First-principles data

r²SCAN+rVV10 with HSE06 band edges run on bilayer with SnO on top of HfS2 finished: CBO (SnO − HfS2) = 2.59 eV